DFT results

titanium monosilicide (Pnma, orthorhombic), F at a vacancy trap on the Si sublattice | r2SCAN+rVV10 on rescaled r2SCAN geometries (remark: not checked against measurements) | log10 of the vacancy concentration per host atom required to trap 50% of the F at 100 °C: -49.5 | log10 of the vacancy concentration per host atom required to trap 50% of the F at 400 °C: -27.8 | log10 of the vacancy concentration per host atom required to trap 50% of the F at 800 °C: -17.7
titanium aluminide (P4/mmm, tetragonal), F at a vacancy trap on the Al sublattice | PBEsol on rescaled r2SCAN geometries (remark: not checked against measurements; run without spin, though r2SCAN would give the crystal moments) | log10 of the vacancy concentration per host atom required to trap 50% of the F at 100 °C: -27.2 | log10 of the vacancy concentration per host atom required to trap 50% of the F at 400 °C: -15.3 | log10 of the vacancy concentration per host atom required to trap 50% of the F at 800 °C: -9.8
nickel monosilicide (Pnma, orthorhombic), F at a vacancy trap on the Ni sublattice | r2SCAN+rVV10 on rescaled r2SCAN geometries (remark: not checked against measurements) | log10 of the vacancy concentration per host atom required to trap 50% of the F at 100 °C: -26.2 | log10 of the vacancy concentration per host atom required to trap 50% of the F at 400 °C: -14.6 | log10 of the vacancy concentration per host atom required to trap 50% of the F at 800 °C: -9.3
titanium disilicide (Fddd, orthorhombic), F at a vacancy trap on the Ti sublattice | PBEsol on rescaled r2SCAN geometries (remark: not checked against measurements) | log10 of the vacancy concentration per host atom required to trap 50% of the F at 100 °C: -26.4 | log10 of the vacancy concentration per host atom required to trap 50% of the F at 400 °C: -14.8 | log10 of the vacancy concentration per host atom required to trap 50% of the F at 800 °C: -9.5
tantalum monocarbide (Fm3̄m, cubic), F at a vacancy trap on the C sublattice | r2SCAN+rVV10 on rescaled r2SCAN geometries (remark: not checked against measurements) | log10 of the vacancy concentration per host atom required to trap 50% of the F at 100 °C: -65.6 | log10 of the vacancy concentration per host atom required to trap 50% of the F at 400 °C: -36.2 | log10 of the vacancy concentration per host atom required to trap 50% of the F at 800 °C: -22.6
CoSi (P213), F trapped at a vacancy of Co | r²SCAN (remark: not checked against measurements) | log10 of the vacancy concentration per host atom required to trap 50% of the F at 100 °C: -40.0 | log10 of the vacancy concentration per host atom required to trap 50% of the F at 400 °C: -22.5 | log10 of the vacancy concentration per host atom required to trap 50% of the F at 800 °C: -14.4